Calculations on SiHI2 adsorbed on Si-terminated Mo3Si(110) precovered with 17.7 Mo per nm² (1.35 nm² cell) with r2SCAN+rVV10//rev-vdW-DF2 (remark: the same calculation in rev-vdW-DF2 missed its lab check on clean surfaces; an adsorbed state may be short-lived) yield a formation energy relative to HI(g), SiH4(g) and H2(g) of -4.90 eV.